Crystal & System & Functional & Remark & Saturated surface coverage, with filling stopped when sites run out or the energy gain per further molecule is more than 2.0 eV below that of the first [molecules per nm²] \\
\hline
bare Ru(10$\bar{1}$0) surface & inhibitor layer of aniline (bound by aniline → C6H6N* + ½ H2), surface cell area 0.92 nm² & optB88-vdW//r2SCAN+rVV10 & r2SCAN+rVV10 missed its lab check on layers' densities and losses; its electronic state is in doubt; this form may be reached only by further steps & 3.3 \\